Calculations on Tc2BaCs3O8 (P-3m1) with HSE06 yield a size of the largest magnetic moment inside any technetium atomic sphere of 0.65 μ_B.